Q: What does r2SCAN give for LiV2O4 (Pmc21)?
A: The D_calc is 4.22 g cm⁻³, the decomposition energy (negative if stable) is 4 meV atom⁻¹, the cohesive energy Ec is 5.80 eV per atom and the density of states at the Fermi level is 0.31 per eV per atom.

Experiment gives MnPtF6 (R-3) a density of 5.64 g/cm³ (LiSbF6 type, powder).
Q: What does PBE give for MnPtF6 (R-3)?
A: The D_calc is 5.16 g cm⁻³, the decomposition energy (negative if stable) is 20 meV atom⁻¹ and the cohesive energy Ec is 3.84 eV per atom.

Task: estimate the r2SCAN+D4 result for HgIBr (P21/m).
Answer: D_calc 6.08 g cm⁻³

Experiment gives Cs2O2 (Immm) a density of 4.7 g/cm³ (orthorhombic).
Q: What does r2SCAN give for Cs2O2 (Immm)?
A: The D_calc is 4.70 g cm⁻³, the decomposition energy (negative if stable) is -90 meV atom⁻¹ and the cohesive energy Ec is 2.91 eV per atom.

Task: estimate the r2SCAN+rVV10 result for MgHSI (P63mc).
Answer: D_calc 3.37 g cm⁻³ and cohesive energy Ec 3.11 eV per atom

Task: estimate the r2SCAN result for Cu3PaTe4 (P-43m).
Answer: D_calc 6.66 g cm⁻³, decomposition energy (negative if stable) 186 meV atom⁻¹ and cohesive energy Ec 3.68 eV per atom

Q: What does r2SCAN give for Na2Os2O9 (R-3)?
A: The D_calc is 4.89 g cm⁻³, the decomposition energy (negative if stable) is 96 meV atom⁻¹ and the cohesive energy Ec is 4.55 eV per atom.

Q: What does r2SCAN give for LaPt3Be2 (P6/mmm)?
A: The D_calc is 13.07 g cm⁻³, the decomposition energy (negative if stable) is -33 meV atom⁻¹ and the density of states at the Fermi level is 0.30 per eV per atom.

Q: What does r2SCAN give for CsMnCu3Au4 (Cm)?
A: The D_calc is 10.33 g cm⁻³, the decomposition energy (negative if stable) is 94 meV atom⁻¹, the cohesive energy Ec is 3.37 eV per atom and the density of states at the Fermi level is 0.28 per eV per atom.

Q: What does r2SCAN+U give for CuFeInO4 (Cm)?
A: The D_calc is 6.04 g cm⁻³ and the decomposition energy (negative if stable) is 86 meV atom⁻¹.

Task: estimate the r2SCAN result for SrMg2As2 (P-3m1) (spin polarisation off).
Answer: D_calc 3.80 g cm⁻³ and cohesive energy Ec 3.35 eV per atom

Task: estimate the r2SCAN+rVV10 result for LiMnGeF7 (P2).
Answer: D_calc 3.97 g cm⁻³, decomposition energy (negative if stable) 27 meV atom⁻¹ and cohesive energy Ec 4.42 eV per atom